Simulation summary

Compound	Symmetry	System	Theory	Result
InNaCs₂Cl₆	Fm3̄m	-	r2SCAN+rVV10	STH binding energy 0.82 eV; self-trapped hole level depth 2.54 eV
TaNb38O40	P4	(120) surface	r²SCAN	surface energy σ 1.66 J m-2
BeNiP	F4̄3m	-	r²SCAN	enthalpy of formation -0.34 eV per atom
BiHSe₂O₆	Cc	-	r2SCAN+rVV10	calculated density 5.34 g/cm3; energy above the lowest-energy combination of other phases 27 meV atom⁻¹; energy of cohesion 3.76 eV per atom
Sn₁₅CsTe₁₅I	P1	-	r²SCAN	magnetic moment 0.00 μ_B/atom
GaBe₂CuSe₄	I4̄2m	-	DD-r2SCANH with spin-orbit coupling	calculated Eg 2.87 eV
Cu7Si6O18	R3	-	r²SCAN	calculated density 3.16 g/cm3; energy above the lowest-energy combination of other phases 107 meV atom⁻¹; energy of cohesion 5.38 eV per atom; electronic density of states at the Fermi level N(EF) 0.29 per eV per atom
MgBi₂Te₄	C2/m	Mg on the Bi site (Mg(Bi))	r2SCAN+rVV10, against HSE06's band edges	donor energy level below the bottom of the conduction band 1.32 eV; energy of the defect's acceptor level (E_VBM = 0) 0.06 eV; distance of the deepest charge transition level from the closer band edge 0.06 eV
PdFeTi₂	Fm3̄m	(111) slab	r²SCAN	surface energy σ 2.01 J m-2
Fe2Ni7	P-31m	-	r²SCAN	magnetic moment 1.19 μ_B/atom
C-type Lu₂Si₂O₇	-	-	r²SCAN	enthalpy of formation -3.48 eV per atom
TiMgCa₂O₅	Ima2	-	SCAN	mean atomic volume 12.4 Å^3/atom
V₃Ta₄B₄C₄	Immm	-	GGA-PBEsol	enthalpy of formation -0.79 eV per atom
Ba₄LiB₃N₆	Im3̄m	-	GGA-PBEsol	magnetic moment 0.00 μ_B/atom
Mg2RuO4	P4122	(111) surface	r²SCAN	surface energy σ 1.78 J m-2
CuFeO₅P	Pnma	-	r2SCAN+U	calculated Eg^dir 1.44 eV
MgTlLiNaSbSe₄	P6₃mc	-	r2SCAN+rVV10	hydrogenic donor ionization energy ED 0.8 meV; orbit radius of a donor electron in the hydrogenic model 120.1 Å; static dielectric constant for point-charge screening 79.9
SnIn₄Se₂S₆	Cm	-	r2SCAN+rVV10	enthalpy of formation -0.68 eV per atom
W₂Ta₃Na₁₃Se₂₀	Cc	-	HSE	calculated Eg^dir 1.78 eV
Ta7Nb2Pb2	I4/mmm	-	r²SCAN	magnetic moment 0.00 μ_B/atom
AlNiSi	P3m1	-	r²SCAN	mean atomic volume 13.8 Å^3/atom
CdSrBaTe₃	Pnma	-	r2SCAN+rVV10	enthalpy of formation -1.52 eV per atom
Ge₃As₄O₁₂	I4̄3d	-	r²SCAN	calculated Eg 4.64 eV
Be₄Pd₅P	R3̄m	(0001) slab	RPBE	Ead of H using RPBE -0.07 eV; Ead of S using RPBE -0.62 eV; ΔE_H* − ΔE_S* (RPBE) 0.55 eV
AlO₂H	Pnma	-	HSE	calculated Eg 7.36 eV
Tl₅Ti₁₂C₈	P6̄m2	(0001) slab	r²SCAN	r2SCAN molecular adsorption energy of H₂O -0.13 eV
Sr2Ru3O8	C2/m	-	r2SCAN+rVV10	enthalpy of formation -1.84 eV per atom
PtSnGe	F-43m	-	r²SCAN	mean atomic volume 20.5 Å^3/atom
Ti₃Ge₂N₂	P6₃/mmc	-	r²SCAN	mean atomic volume 12.6 Å^3/atom
Al₃Hf₂C₄	P6₃/mmc	-	r²SCAN	magnetic moment 0.00 μ_B/atom
Li4Ta7PoO22	R-3	-	r²SCAN	compression modulus 148 GPa
Ni₂Nb₃Si	Fd3̄m	(100) slab, no spin	GGA-PBEsol	surface energy σ 2.84 J m-2